| crystal | space group | functional | remark | ΔE_H* − ΔE_OH* from RPBE [eV] |
|---|---|---|---|---|
| Y2Cu2Pb | Cmmm | RPBE | +1.03 eV and +1.40 eV on other faces | 1.07 |
| Cu₃AsSe₃S | Cm, no. 8 | RPBE | −0.85 eV and −1.16 eV on other faces | -0.93 |
| Al₄InTi₅ | P4/mmm, no. 123 | RPBE | +0.98 eV and +0.66 eV on other faces | 1.10 |
| W₃Ti | Immm, no. 71 | RPBE | +0.91 eV on another face | 0.50 |